DFT results

Within rev-vdW-DF2, MoO<sub>2</sub>(NH<sub>2</sub>)Br<sub>2</sub>/β-Mo<sub>2</sub>N(001) (mixed Mo/N termination) is found to have a N-H bond length of the adsorbed species of 1.02 Å and a d<sub>max</sub>(Mo-O) within the adsorbate of 1.91 Å.

The reaction HF(g) → HF(surface, split or whole) on hydroxylated monoclinic HfO2(001), with 7.6 bridging OH per nm², after adsorbing 7.6 HF per nm² (1.05 nm² cell) was studied in rev-vdW-DF2//r²SCAN+rVV10 (remark: not checked against measurements; a rebuilt layer, which a real surface needn't reach), where its mean energy of reaction for building up this coverage from zero equals -1.29 eV and its mean reaction energy between 5.7 nm⁻² and this coverage equals -1.08 eV.

SiMe3(NMe2) adsorbed on bare anatase TiO2(101) (molecular adsorption, coverage 0.86 nm⁻²) was studied in r²SCAN+rVV10 (remark: not checked against measurements), where its adsorption energy E<sub>ads</sub> (negative = exothermic) equals -1.25 eV.

Within DFT-PBEsol, MoSi2 [I4/mmm] (C11b structure, under a constant hydrostatic pressure of 8 GPa, in tension along [100], other stresses relaxed, stress and strain counted from the hydrostatic state) is found to have a true axial stress σ<sub>t</sub> under 1% tensile strain of 3.93 GPa, a true axial stress σ<sub>t</sub> under 2.5% tensile strain of 9.56 GPa, a true axial stress σ<sub>t</sub> under 5% tensile strain of 18.2 GPa, a true axial stress σ<sub>t</sub> under 7.5% tensile strain of 25.6 GPa, a true axial stress σ<sub>t</sub> under 10% tensile strain of 32.0 GPa and a true axial stress σ<sub>t</sub> under 12.5% tensile strain of 37.2 GPa.

Within DD-RSH-CAM, Ir on Ge's site in diamond-cubic Ge [Fd-3m] (remark: an unsure finite-size correction; this method missed its lab check on levels) is found to have a ZPL energy for electron capture by the 0 charge state of 0.36 eV.

Within r²SCAN+rVV10, rock salt AlN with In on 50% of the cation sites (stress-free, one quasi-random Al24In24N48 cell) is found to have an effective number of nearest neighbors of Al of 5.3, an average bond length of Al of 2.056 Å, an effective number of nearest neighbors of In of 5.7, an average bond length of In of 2.263 Å, an effective number of nearest neighbors of N of 5.1 and an average bond length of N of 2.136 Å.

The reaction Mo(NMe2)4 → C8H23MoN4* + H* (by C-H scission; Mo(NMe2)4 = tetrakis(dimethylamido)molybdenum) on bare (111) face of platinum (supercell area of 1.07 nm²) was studied in optB88-vdW//r²SCAN+rVV10 (remark: r2SCAN+rVV10 missed its lab check on barriers; its electronic state is in doubt), where its transition-state energy referenced to the reactants at infinite separation equals -2.83 eV.

Si–H bond scission by HF(aq) in the Si(GeH<sub>3</sub>)(SiH<sub>3</sub>)(OH)–H cluster model of SiGe (3 extra explicit H2O, [etchant] = 1 M, associative pathway) was studied in r²SCAN-D4/SMD//B3LYP-D4 (remark: this method missed its lab check), where its activation free energy at 25 °C (largest rise from the reactants or any earlier minimum) equals 53.1 kJ mol⁻¹ and its log₁₀(k<sub>TST</sub>/s⁻¹) per bond (25 °C, [etchant] = 1 M) equals 3.5.